Simulation summary

rev-vdW-DF2 gives a sheet of Zn₂PI (space group R3m, #160) (thickness of 3 layers) an electron effective mass of 0.16 mₑ.

DFT (PBE) gives Ga₂InSc₃N₆ (space group R3, #146) an electron effective mass of 0.20 mₑ.

PBE+D3 predicts that Mg2InGa3O8 (space group R-3m) has an electron effective mass of 0.27 mₑ.

TASK gives Ti2NiPtSi2 (space group P-4m2) an electron effective mass of 1.02 mₑ.

DFT (PBEsol) predicts that In₄Al₄Sb₇As (space group Fmm2, #42) has an electron effective mass of 0.04 mₑ.

PBE+D3(BJ) gives CdRb₂I₄ (space group I4/mmm, #139) an electron effective mass of 0.45 mₑ.

r2SCAN+D3(BJ) predicts that a sheet of CdTeMoO₆ (space group P4̄2₁m, #113) (thickness of 2 layers) has an electron effective mass of 1.09 mₑ.

DFT (PBEsol) gives Zn8S4Se3Te (space group Pm) an electron effective mass of 0.12 mₑ.